- monoclinic ZrO2, Ca_Zr-F_O complex, charge 0, spin 1/2, on the O site with 3 Zr at a mean 2.09 Å, about C1 symmetry, nucleus: Zr with 7 O at 2.05 to 2.30 Å, 4.03 Å from the atom with the most spin: DD-PBE0 on HSE06 geometries (remark: this charge is never the stable one; the sign means little, as η is near 1) ⁹¹Zr nuclear quadrupole coupling constant (NQCC) 25.1 MHz
- HfZrO4 in Pc, Al on Zr's site next to N on O's site, polar orthorhombic phase, Hf and Zr in alternate (001) planes, charge +3, spin 1/2, on the O site with 1 Hf and 2 Zr at a mean 2.11 Å, about C1 symmetry, nucleus: Zr with 7 O at 2.09 to 2.30 Å, 3.01 Å from the atom with the most spin: PBEsol on HSE06 geometries ⁹¹Zr nuclear quadrupole coupling constant (NQCC) 21.6 MHz, spin density integrated over the atom's Voronoi cell 0.004 electrons